{"compound": "AsSe2", "space_group": "P21/c, no. 14", "method": "r²SCAN+rVV10", "calculated electronic band gap of an unsupported layer [eV]": 1.68}
{"compound": "CeHf2Mn2O8", "space_group": "C2/m, no. 12", "method": "DFT-HSE06", "calculated Eg^dir [eV]": 2.60, "density [g/cm3]": 6.99, "signed distance to the hull of all other phases (positive above) [meV atom⁻¹]": 82}
{"compound": "Ag3Pd(001) surface", "space_group": "I4/mmm, no. 139", "method": "DFT-r2SCAN", "specific surface energy [J/m²]": 1.19}
{"compound": "BiLiMoO6Sr", "space_group": "P21/m, no. 11", "method": "derived from HSE06, and from the study of self-trapping (r²SCAN, with the carrier's self-interaction removed), with any spin-orbit correction", "calculated Eg (incl. any SOC shift) − small electron polaron level depth [eV]": 1.52}
{"compound": "AlGdO4Sr", "space_group": "Cmcm, no. 63", "method": "DFT-r2SCAN", "ΔHf [eV atom⁻¹]": -3.40}
{"compound": "LiY2I3", "space_group": "I4/mmm", "method": "r²SCAN+rVV10", "bulk modulus K [GPa]": 27}
{"compound": "BBe4Cl3F8", "space_group": "Amm2, no. 38", "method": "r²SCAN+rVV10", "self-trapped hole (STH) binding energy [eV]": 0.56, "self-trapped hole (STH) level above Ev [eV]": 1.79}
{"compound": "Be2MgSeTe2", "space_group": "P3m1, no. 156", "method": "r²SCAN+rVV10", "net magnetic moment μ [μ_B/atom]": 0.00}